First-principles data

With r2SCAN meta-GGA, we obtain for ordered Hf0.5Ti1.5As (I4mm) a Hf 5d partial density of states at the Fermi level per eV per Hf atom of 0.35, a Ti 3d partial density of states at the Fermi level per eV per Ti atom of 0.79, an As 4s partial density of states at the Fermi level per eV per As atom of 0.004 and an As 4p partial density of states at the Fermi level per eV per As atom of 0.048.
With r2SCAN meta-GGA, we obtain for Ti4In2CN (P-3m1) a Ti 3d partial density of states at the Fermi level per eV per Ti atom of 0.74, an In 5s partial density of states at the Fermi level per eV per In atom of 0.016, an In 5p partial density of states at the Fermi level per eV per In atom of 0.12, a C 2p partial density of states at the Fermi level per eV per C atom of 0.023 and a N 2p partial density of states at the Fermi level per eV per N atom of 0.019.
Calculations on Sc4NiPt5 (C2/m) with r2SCAN meta-GGA yield a Sc 3d partial density of states at the Fermi level per eV per Sc atom of 0.61, a Ni 3d partial density of states at the Fermi level per eV per Ni atom of 0.80 and a Pt 5d partial density of states at the Fermi level per eV per Pt atom of 0.18.
With r2SCAN meta-GGA, we obtain for Ca2Rh3Bi (R-3m) a Ca 3d partial density of states at the Fermi level per eV per Ca atom of 0.14, a Rh 4d partial density of states at the Fermi level per eV per Rh atom of 0.68, a Bi 6s partial density of states at the Fermi level per eV per Bi atom of 0.020 and a Bi 6p partial density of states at the Fermi level per eV per Bi atom of 0.33.
Calculations on Fe2Rh5Ir5 (P-1) with r2SCAN meta-GGA yield a Fe 3d partial density of states at the Fermi level per eV per Fe atom of 0.61, a Rh 4d partial density of states at the Fermi level per eV per Rh atom of 0.96 and an Ir 5d partial density of states at the Fermi level per eV per Ir atom of 0.92.
With r2SCAN meta-GGA, we obtain for Ba2PdGa3Ge4 (P-4m2) a Ba 5d partial density of states at the Fermi level per eV per Ba atom of 0.25, a Pd 4d partial density of states at the Fermi level per eV per Pd atom of 0.26, a Ga 4s partial density of states at the Fermi level per eV per Ga atom of 0.056, a Ga 4p partial density of states at the Fermi level per eV per Ga atom of 0.14, a Ge 4s partial density of states at the Fermi level per eV per Ge atom of 0.047 and a Ge 4p partial density of states at the Fermi level per eV per Ge atom of 0.33.
With r2SCAN meta-GGA, we obtain for CaYIr (F-43m) a Ca 3d partial density of states at the Fermi level per eV per Ca atom of 0.081, an Y 4d partial density of states at the Fermi level per eV per Y atom of 0.14 and an Ir 5d partial density of states at the Fermi level per eV per Ir atom of 0.014.
With r2SCAN meta-GGA, we obtain for ordered NbW2.5Mo2.5 (C2/m) a Nb 4d partial density of states at the Fermi level per eV per Nb atom of 0.37, a W 5d partial density of states at the Fermi level per eV per W atom of 0.34 and a Mo 4d partial density of states at the Fermi level per eV per Mo atom of 0.37.
Calculations on Sr2RhZn2 (C2/m) with r2SCAN meta-GGA yield a Sr 4d partial density of states at the Fermi level per eV per Sr atom of 0.51, a Rh 4d partial density of states at the Fermi level per eV per Rh atom of 0.35 and a Zn 3d partial density of states at the Fermi level per eV per Zn atom of 0.007.
With r2SCAN meta-GGA, we obtain for Sc5HfZn4 (P4/mmm) a Sc 3d partial density of states at the Fermi level per eV per Sc atom of 1.09, a Hf 5d partial density of states at the Fermi level per eV per Hf atom of 1.12 and a Zn 3d partial density of states at the Fermi level per eV per Zn atom of 0.019.
With r2SCAN meta-GGA, we obtain for La2CuAu3 (Pmm2) a La 5d partial density of states at the Fermi level per eV per La atom of 1.06, a La 4f partial density of states at the Fermi level per eV per La atom of 0.14, a Cu 3d partial density of states at the Fermi level per eV per Cu atom of 0.068 and an Au 5d partial density of states at the Fermi level per eV per Au atom of 0.057.
Calculations on GaCr2Ti2S8 (Imm2) with r2SCAN meta-GGA yield a Ga 4s partial density of states at the Fermi level per eV per Ga atom of 0.013, a Ga 4p partial density of states at the Fermi level per eV per Ga atom of 0.004, a Cr 3d partial density of states at the Fermi level per eV per Cr atom of 0.011, a Ti 3d partial density of states at the Fermi level per eV per Ti atom of 0.31 and a S 3p partial density of states at the Fermi level per eV per S atom of 0.015.